1. Sn4Ge9Si3 (P1): r²SCAN a 4.122 Å, lattice parameter b 7.155 Å, length of lattice vector c 14.17 Å
2. TiRh3 (Pm-3m), Zr_Ti defect, 25% Zr doping: r²SCAN a 3.849 Å, mean dopant–neighbour distance over the 12 closest atoms 2.762 Å, lattice volume change on a per-atom basis 2.285 %
3. SrMg4Pd2 (P42/mnm), Ni_Pd defect, on 1 of 8 sublattice sites: r²SCAN a 8.317 Å, length of lattice vector c 4.400 Å, mean dopant–neighbour distance over the 6 closest atoms 2.711 Å, lattice volume change on a per-atom basis -0.674 %
4. VRu3Si2 (P4/mmm): r²SCAN a 2.920 Å, length of lattice vector c 8.947 Å
5. Cu2MnGaSe4 (I-42m), Si_Ga defect, on 1 of 4 sublattice sites: GGA-PBEsol a 5.566 Å, length of lattice vector c 10.96 Å, mean dopant–neighbour distance over the 4 closest atoms 2.326 Å, lattice volume change on a per-atom basis -0.281 %
6. ordered Nb2W2.5Mo0.5 (P4/mmm), Ta_Nb defect (site 1 of 2), 25% Ta doping: r²SCAN a 3.208 Å, length of lattice vector c 16.11 Å, mean dopant–neighbour distance over the 8 closest atoms 2.793 Å, lattice volume change on a per-atom basis -0.026 %
7. VNiGa (P-6m2), Pb substituting for Ga, 1 in 12: GGA-PBEsol a 4.081 Å, length of lattice vector c 2.647 Å, mean dopant–neighbour distance over the 11 closest atoms 2.698 Å, lattice volume change on a per-atom basis 2.372 %
8. Ca2Pt3Sn (R-3m): GGA-PBEsol a 5.609 Å, length of lattice vector c 12.90 Å